DFT results

OH-terminated α-cristobalite SiO2(101) with 4.9 single Si-OH groups per nm², band of the O-H stretch of OH bonded to B and Hf (mixed with the O-H stretch of weakly hydrogen-bonded OH bonded to Si; one mode per cell) at the reacting site after the step B-O-H* + HfCl4 → B-O-HfCl3* + HCl (earlier: BCl3 binds at O-H and loses Cl as HCl, then H2O replaces the grafted group's Cl with OH, releasing HCl (twice)), 1.6 nm² supercell by DFT (PBEsol) (remark: such values missed their lab check in r2SCAN+rVV10; the product may have lower forms) → harmonic frequency 3663 cm-1